DFT results

| formula | system | method | remark | net Bader charge of the adsorbate [e] | ΔΦ [eV] |
|---|---|---|---|---|---|
| EtOH adsorbed on TiN(111), with a full layer of O in the places of the next N | 1.08 intact molecules per nm² | r²SCAN+rVV10 | an idealized termination | 0.10 | -1.43 |